crystal & space group & system & method & remark & result \\
\hline
AuIn2S & R-3m & 197Au Mössbauer spectrum & r2SCAN & - & Au quadrupole splitting -1.82 mm/s; EFG V$_{zz}$ (Au) -17.2 ×10²¹ V/m²; EFG asymmetry parameter η at the Au site 0.00 \\
Ba3AlSb3 & Cmce & - & r2SCAN with spin–orbit coupling & The undoped crystal's own electrons and holes change the coefficient by 10 μV/K or more up to 10¹⁸ per cm³ at 600 K and up to 10¹⁹ at 900 K, and the second set's often at heavier doping and lower temperature too. Those values hang on the gap, and on giving electrons and holes the same relaxation time. r2SCAN usually makes a gap too narrow. HSE06 gives these bands a gap of 0.80 eV & intrinsic c-axis thermopower at 300 K 121 μV/K \\
Mo2CoB2 & P4/mbm & - & r2SCAN & - & spin polarization of the current -8 % \\
MnPdAs2 & Pmn21 & - & r2SCAN with spin–orbit coupling & - & m$_{orb}$(Mn) for M ∥ a 0.011 Bohr magnetons; orbital contribution to the Mn magnetic moment with spins oriented along the c axis 0.013 Bohr magnetons \\